- FrSrAs in P4/nmm: r2SCAN+rVV10 bulk over shear modulus 2.28, longitudinal sound speed 2.49 km/s, transverse sound speed 1.31 km/s, mean sound speed 1.46 km/s, Debye temperature 126 K, minimum lattice thermal conductivity 0.24 W/(m K)
- orthorhombic Pd8ZnSb2 in Immm: r²SCAN mean Bader basin volume (Pd) 16.7 Å³, mean Bader basin volume (Zn) 11.6 Å³, mean Bader basin volume (Sb) 16.8 Å³